First-principles data

Crystal & Space group & Case & Method & Remark & Result \\
\hline
tetragonal TaNbMnRu3 & I4/mmm, tetragonal & - & MS-PBEl & doubtful: it includes the strain energy of another functional's geometry & formation energy -0.32 eV/atom \\
tetragonal IrGa4Al & I4/mcm, tetragonal & Li-on-Ga substitution, 1-in-16 replacement & DFT-PBEsol & doubtful & substitution energy -0.01 eV \\